First-principles data

* baddeleyite-type hafnia, point defect Al_{Hf}, charge -1, atom: Hf with 7 O at 2.05 to 2.25 Å, 3.7 Å from the defect: r2SCAN net Bader charge on Hf in the ground state 2.64 e, Hf Bader charge variation ΔQ with respect to the perfect lattice -0.01 e
* InGaZnO4 (P2/m), Mg on Zn's site next to interstitial O, Ga and Zn ordered in rows, charge +1, spin 1/2, about Cs symmetry, nucleus: Ga with 5 O at 1.86 to 2.21 Å, 3.57 Å from the atom with the most spin, mean of 2 alike: DD-PBE0 on HSE06 geometries (remark: the isotropic part lacks core polarization) ⁶⁹Ga isotropic hyperfine coupling -4.32 MHz, ⁶⁹Ga anisotropic hyperfine parameter b (A∥ = a + 2b) 0.32 MHz
* an extra Cu atom in organosilicate glass (SiCOH) with one methyl group to three Si, charge 0, mean over cells: r2SCAN+rVV10 on r2SCAN geometries (remark: not checked against measurements; the glass is a bond-switching model) effective migration barrier over 10 Å, measured from the lowest site 0.55 eV
* HfO2:Ce (Pca2₁, Ce on 18.8% of cation sites), zero stress, one Hf26Ce6O64 special quasirandom structure (SQS): r2SCAN+rVV10 effective number of nearest neighbors of Ce 6.8, mean bond length around Ce 2.269 Å, effective number of nearest neighbors of Hf 6.7, mean bond length around Hf 2.138 Å, effective number of nearest neighbors of O 3.4, mean bond length around O 2.155 Å
* amorphous multicomponent oxide with In, Ga and Zn cations in a mole ratio of 3:1:2, Zn atom (bonded to 5 O at 1.90 to 2.35 Å), sample 3, generated by quenching, no defect introduced: r2SCAN with semicore states (remark: such values missed their lab check; a learned potential made the glass) ⁶⁷Zn quadrupolar coupling constant C_Q -28.3 MHz
* gaseous SiH3(OiPr): PBE0-D3(BJ) shortest Si-H bond in the coordination sphere of the central atom 1.480 Å, longest Si–H distance from central atom to ligand 1.490 Å, distance from the central Si to the ligand O atom 1.640 Å, IAO atomic charge at the Si centre 0.90 e, net atomic charge of the central silicon atom by Bader partitioning 2.87 e
* CH2C(CH2)CO on the (0001) surface of ruthenium: r2SCAN+rVV10//rev-vdW-DF2 (remark: the same calculation in rev-vdW-DF2 missed its lab check) formation energy referenced to gas-phase CH4, H2O and H2 3.69 eV
* originally adsorbate-free (111) facet of bixbyite In2O3 after an uptake of 10.1 HBr per nm², reaction HBr(g) → HBr(surface, split or whole), A = 1.78 nm² per surface cell: RPBE//r2SCAN+rVV10 (remark: not checked against measurements; a rebuilt layer, which a real surface needn't reach) avg. reaction energy, zero to current coverage -0.89 eV, average reaction energy from 6.8 per nm² to this coverage -0.32 eV
* aqueous conversion of [Ru(C4H13N3)(H2O)3]³⁺ (octahedral, doublet, ligand bound by 3 amine N) to [Ru(C4H14N3)(OH)(H2O)3]³⁺ (octahedral, doublet, ligand bound by 2 amine N, protonated at amine N), balanced by liquid water; ligand, in any protonation state: diethylenetriamine: ωB97M-V/SMD//B3LYP-D4 with no outer waters (remark: not checked against measurements) standard Gibbs energy change at 25 °C 17.9 kJ/mol
* a free-standing (0001) film of 6 cation layers cut from α (corundum, R-3c) Ga2O3, indexed on a 5.0 × 5.0 × 13.4 Å cell, with 2 H2O taken up on each face per 22 Å² cell: r2SCAN+rVV10 (remark: not checked against measurements; some molecules are loosely bound and turn easily; sensitive to the arrangement of H) absolute vacuum-level difference between the two surfaces 0.00 eV, shift in bulk-based ionization potential from the bare-slab value (averaged over both surfaces) 0.18 eV
* gas-phase formation of Y(CH3)Cl2 and Al(CH3)2Cl from YCl3 and Al(CH3)3 via ligand exchange: PW6B95-D3(BJ)//ωB97X-D3(BJ) (remark: not checked against measurements) molar reaction enthalpy Δ_rH at T = 298 K 64.5 kJ/mol
* amorphous SiO2 with one OH group to six Si (modelled as Si36O75H6), one CO2 molecule: transition-state theory on r2SCAN+rVV10 (remark: not checked against measurements; the glass is a bond-switching model; may hold only below about 10^4 Pa; uncertain by an order of magnitude or more; a real film may be far more permeable; in some cells a lower path may be missing) log₁₀[P/(mol m⁻¹ s⁻¹ Pa⁻¹)] for the dilute gas at 25 °C, 5-cell median -24.1
* orthorhombic ScRhSi (Pnma, no. 62), structure optimized with r2SCAN, axes chosen so that c > a > b: LAK ρ₀λ product along a (constant mean free path approximation) 36.0 ×10⁻¹⁶ Ω m², ρ₀λ product along b (constant mean free path approximation) 19.1 ×10⁻¹⁶ Ω m², resistivity–mean free path product for transport along c, constant-λ approximation 27.4 ×10⁻¹⁶ Ω m², ρ_0λ from the directionally averaged conductivity in the constant-mean-free-path approximation 25.7 ×10⁻¹⁶ Ω m²
* wurtzite aluminum nitride (P6_3mc, no. 186), point defect Hg_{Al}, most favourable atomic arrangement for each defect charge: r2SCAN (remark: not checked against measurements) algebraically smallest eigenvalue of P_ij, the elastic dipole tensor, in the -1 charge state with E_F at the valence-band edge (positive if the crystal expands) 10.6 eV, middle principal elastic dipole moment at charge -1, Fermi level at VBM (sign convention: positive expands the crystal) 18.3 eV, highest principal component of the elastic dipole tensor, P_max (charge state -1, Fermi level at the valence band maximum, positive for expansion of the host) 18.3 eV
* the reaction Co(CH2CHCH2)(CO)3(g) + Al(C2H5)3(g) → CoAl(s) + 9/2 C2H4(g) + 3 CO(g) + H2(g): ωB97M(2) with measured sublimation enthalpies and rev-vdW-DF2's formation energy of the solid (remark: the same calculation in ωB97M-V missed its lab check) 298 K reaction enthalpy 5.28 eV
* WC (P-6m2), free-standing 2.98 nm thick (0001) film, 21 atomic layers, both faces W-terminated: PBEsol + non-self-consistent spin-orbit coupling on rescaled r2SCAN geometries electronic density of states at the Fermi energy, N(E_F) 0.181 states/(eV atom)